Task: estimate the rev-vdW-DF2 result for the saddle-point configuration for an inward O hop at the (Al,Sc)-terminated Al₃Sc(111) surface (the most weakly bound atom of an adsorbed layer of 4.6 O atoms/nm² (4 per cell), with the others left on the surface, between its most stable site up to 2.15 Å deep and that 2.15 to 4.3 Å deep).
Answer: Δz of O from the topmost clean-surface atoms (positive outward) -2.63 Å, minimum O–Al interatomic distance 1.80 Å, minimum O–Sc interatomic distance 2.13 Å, nearest-neighbor O–O distance between this atom and the rest of the layer 4.34 Å and O Bader charge -1.75 e

Task: estimate the rev-vdW-DF2 result for O incorporated interstitially just under the mixed Al–Rh termination of RhAl(110) (the most weakly bound atom of an adsorbed layer of 10.6 O atoms/nm² (8 per cell), with the others left on the surface, most stable site 2.15 to 4.3 Å deep) (remark: the layer reconstructs the surface, and other reconstructions may be lower; a whole plane shifted sideways, so it may depend on the slab's size).
Answer: Δz of O from the topmost clean-surface atoms (positive outward) -3.06 Å, minimum O–Al interatomic distance 1.80 Å, minimum O–Rh interatomic distance 2.08 Å, nearest-neighbor O–O distance between this atom and the rest of the layer 4.81 Å and O Bader charge -1.44 e

Q: What does rev-vdW-DF2 give for O in place of one Ni atom 5.0 Å below the Ni/Si-terminated NiSi(010) surface (axes b < a < c, O relaxes off the site)?
A: The Δz of O from the topmost clean-surface atoms (positive outward) is -5.03 Å, the deviation of the oxygen atom from the regular lattice position is 1.10 Å, the minimum O–Si interatomic distance is 1.75 Å, the O Bader charge is -1.69 e and the largest atomic displacement in the host lattice is 0.31 Å.

Q: What does rev-vdW-DF2 give for the O_Rh defect 1.8 Å below the Rh(100) surface (O relaxes off the site) (remark: metastable, as the impurity lies over 1 eV lower away from the site)?
A: The Δz of O from the topmost clean-surface atoms (positive outward) is -2.45 Å, the deviation of the oxygen atom from the regular lattice position is 1.04 Å, the minimum O–Rh interatomic distance is 1.98 Å, the O Bader charge is -0.74 e and the largest atomic displacement in the host lattice is 0.11 Å.

Task: estimate the rev-vdW-DF2 result for Cu(111) with subsurface interstitial O (2.0 O atoms/nm², most stable site 2.15 to 4.3 Å deep).
Answer: Δz of O from the topmost clean-surface atoms (positive outward) -3.03 Å, minimum O–Cu interatomic distance 1.98 Å and O Bader charge -1.08 e

Q: What does rev-vdW-DF2 give for interstitial O in the subsurface of Al-terminated Al₃Ti(110) (the most weakly bound atom of an adsorbed layer of 10.0 O atoms/nm² (7 per cell), with the others left on the surface, most stable site up to 2.15 Å deep) (remark: the layer reconstructs the surface, and other reconstructions may be lower; metastable, as a structure with another adatom moved lies lower)?
A: The Δz of O from the topmost clean-surface atoms (positive outward) is -0.79 Å, the minimum O–Al interatomic distance is 1.87 Å, the minimum O–Ti interatomic distance is 2.15 Å, the nearest-neighbor O–O distance between this atom and the rest of the layer is 2.71 Å and the O Bader charge is -1.69 e.

Q: What does rev-vdW-DF2 give for O in place of one Si atom in the top plane of the Co/Si-terminated CoSi2(110) surface (O relaxes off the site) (remark: metastable, as the impurity lies lower away from the site)?
A: The Δz of O from the topmost clean-surface atoms (positive outward) is 0.21 Å, the deviation of the oxygen atom from the regular lattice position is 1.02 Å, the minimum O–Si interatomic distance is 1.64 Å, the minimum O–Co interatomic distance is 2.08 Å, the O Bader charge is -1.30 e and the largest atomic displacement in the host lattice is 0.17 Å.

Task: estimate the rev-vdW-DF2 result for subsurface interstitial O under the Al-terminated γ-TiAl(110) surface (indices of the four-atom cell, the most weakly bound atom of an adsorbed layer of 4.4 O atoms/nm² (3 per cell), with the others left on the surface, most stable site 2.15 to 5 Å deep).
Answer: Δz of O from the topmost clean-surface atoms (positive outward) -2.69 Å, minimum O–Al interatomic distance 1.83 Å, minimum O–Ti interatomic distance 2.07 Å, nearest-neighbor O–O distance between this atom and the rest of the layer 2.83 Å and O Bader charge -1.58 e

Task: estimate the rev-vdW-DF2 result for O in place of one Pd atom 4.5 Å below the Pd(111) surface (O relaxes off the site).
Answer: Δz of O from the topmost clean-surface atoms (positive outward) -3.40 Å, deviation of the oxygen atom from the regular lattice position 1.11 Å, minimum O–Pd interatomic distance 1.99 Å, O Bader charge -0.65 e and largest atomic displacement in the host lattice 0.06 Å

Q: What does rev-vdW-DF2 give for O in place of one Si atom in the top plane of the Si-terminated tetragonal WSi2(112) surface (O relaxes off the site)?
A: The Δz of O from the topmost clean-surface atoms (positive outward) is 0.31 Å, the deviation of the oxygen atom from the regular lattice position is 1.91 Å, the minimum O–Si interatomic distance is 1.65 Å, the minimum O–W interatomic distance is 2.03 Å, the O Bader charge is -1.33 e and the largest atomic displacement in the host lattice is 0.31 Å.

Task: estimate the rev-vdW-DF2 result for subsurface interstitial O under the Ni-terminated δ-Ni2Si(100) surface (axes b < a < c, the most weakly bound atom of an adsorbed layer of 5.7 O atoms/nm² (3 per cell), with the others left on the surface, most stable site 2.15 to 4.3 Å deep).
Answer: Δz of O from the topmost clean-surface atoms (positive outward) -4.47 Å, minimum O–Si interatomic distance 1.75 Å, minimum O–Ni interatomic distance 2.07 Å, nearest-neighbor O–O distance between this atom and the rest of the layer 5.58 Å and O Bader charge -1.54 e

Task: estimate the rev-vdW-DF2 result for atomic O on the ferromagnetic Ni(111) surface (2.1 O atoms/nm², most stable site).
Answer: Δz of O from the topmost clean-surface atoms (positive outward) 1.18 Å, minimum O–Ni interatomic distance 1.83 Å, O Bader charge -0.81 e and change in the slab's magnetic moment -0.3 μB

Task: estimate the rev-vdW-DF2 result for O-substituted tetragonal MoSi₂(112) (Si-terminated, one Si → O, site depth 2.5 Å) (remark: metastable, as a structure with a displaced host atom lies over 1 eV lower).
Answer: Δz of O from the topmost clean-surface atoms (positive outward) -2.83 Å, deviation of the oxygen atom from the regular lattice position 0.46 Å, minimum O–Mo interatomic distance 2.15 Å, minimum O–Si interatomic distance 2.25 Å, O Bader charge -1.05 e and largest atomic displacement in the host lattice 0.34 Å

Q: What does rev-vdW-DF2 give for O_Al in RuAl(100) (Al termination, depth 2.8 Å) (O relaxes off the site)?
A: The Δz of O from the topmost clean-surface atoms (positive outward) is -4.14 Å, the deviation of the oxygen atom from the regular lattice position is 1.32 Å, the minimum O–Al interatomic distance is 1.85 Å, the minimum O–Ru interatomic distance is 2.11 Å, the O Bader charge is -1.15 e and the largest atomic displacement in the host lattice is 0.19 Å.

Q: What does rev-vdW-DF2 give for the transition state for diffusion of O into the Si-terminated C54-TiSi2(111) surface (axes a < b < c, 1.5 O atoms/nm², between its most stable site up to 2.15 Å deep and that 2.15 to 4.3 Å deep) (remark: the clean surface is partly reconstructed)?
A: The Δz of O from the topmost clean-surface atoms (positive outward) is -2.86 Å, the minimum O–Si interatomic distance is 1.81 Å, the minimum O–Ti interatomic distance is 1.96 Å and the O Bader charge is -1.56 e.

Task: estimate the rev-vdW-DF2 result for atomic O on the Al-terminated θ-CuAl2(001) surface (the most weakly bound atom of an adsorbed layer of 5.5 O atoms/nm² (4 per cell), with the others left on the surface, most stable site).
Answer: Δz of O from the topmost clean-surface atoms (positive outward) 0.98 Å, minimum O–Al interatomic distance 1.84 Å, nearest-neighbor O–O distance between this atom and the rest of the layer 3.36 Å and O Bader charge -1.73 e